According to rVV10, Fe_Mo in monoclinic ordered W0.75Mo0.25S0.75Se1.25 (space group Pm) (sublattice concentration 1/4) has a net spin magnetisation per cell of 2 μ_B and a largest atomic spin magnetic moment of 1.264 μ_B.
At the rVV10 level, Si substituting for Al in AlSCl (space group P21/m) (1 in 8) shows a net spin magnetisation per cell of 1 μ_B and a largest atomic spin magnetic moment of 0.211 μ_B.
According to TASK, Sb_Se (site 1 of 3) in monoclinic PdSe6Cl2 (space group P2_1/c) (sublattice concentration 1/24) has a net spin magnetisation per cell of 1.012 μ_B and a largest atomic spin magnetic moment of 0.386 μ_B.
At the AM05 level, V_F^0 (site 1 of 2) in orthorhombic LiH2AsOF6 (space group Imma) (44-atom host supercell) shows a net spin magnetisation per cell of 1 μ_B.
At the PBEsol level, Rh substituting for Fe in FeGa3 (space group P42/mnm) (1 in 8) (remark: doubtful: the moment doesn't fit the electron count, so bands are partly filled on this k-mesh) shows a net spin magnetisation per cell of 0.852 μ_B and a largest atomic spin magnetic moment of 0.327 μ_B.
According to PBEsol, V_K^0 (6-fold site) in trigonal ordered K1.5Na0.5PO3F (space group P-3m1) (28-atom host supercell) (remark: doubtful: the moment doesn't fit the electron count, so bands are partly filled on this k-mesh) has a net spin magnetisation per cell of 0.751 μ_B and a largest atomic spin magnetic moment of 0.106 μ_B.
At the r2SCAN level, As substituting for S in RbAuHgS2 (space group P-1) (1 in 12) (remark: doubtful) shows a net spin magnetisation per cell of 1 μ_B.
At the PBEsol+SOC level, V_C^0 in hexagonal RbAmCO5 (space group P6_3/mmc) (48-atom host supercell) shows a net spin magnetisation per cell of 18.49 μ_B, a largest atomic spin magnetic moment of 3.831 μ_B and a maximum on-site orbital magnetic moment (absolute value) of 1.625 μ_B.